| Formula | Space group | Case | Functional | Formation enthalpy [eV atom⁻¹] |
|---|---|---|---|---|
| SrTiNiAs$_2$ | I$\bar{4}$m2 | - | GGA-PBEsol | -0.9 |
| FeCo$_2$PdNi$_4$ | P$\bar{4}$m2 | - | r²SCAN | 0.0 |
| ScIn$_3$S$_6$ | R32 | ordered R32 structure with 38% unlike-atom pairs | HSE | -1.0 |
| V$_3$Cr$_3$Ge$_2$ | R32 | - | r²SCAN | -0.2 |